| formula | symmetry | theory | isotropic aggregate V_P [km/s] | v_t (polycrystal) [km/s] | θ_D from the mean sound velocity [K] |
|---|---|---|---|---|---|
| Al1 Pd3 | Pm-3m | MACE-MPA-0 (machine-learned potential) | 4.825 | 2.415 | 326.7 |